{"compound": "Pd(111) (clean surface)", "system": "surface Pd atom (bonded to 9 Pd, and to 2 Si of the adsorbate; 0.1 Å above the adsorbate-free surface's top heavy atom) beside reacted Si2H6 (split into 2 × SiH (on Pd) and 4 × H (on Pd)), coverage 0.95 per nm²", "method": "r2SCAN ΔSCF on r2SCAN+rVV10 geometries", "remark": "its lab check passed, but had no case like this; other products may be lower", "Pd 3d5/2 BE (vs. EF, one-point calibration to experiment) [eV]": 336.56, "Pd 3d5/2 core-level shift with respect to the substrate line [eV]": 1.47, "Pd 3d5/2 initial-state shift vs. the substrate line [eV]": 0.91, "final-state term of ΔEB(Pd 3d5/2) relative to the substrate peak [eV]": 0.56}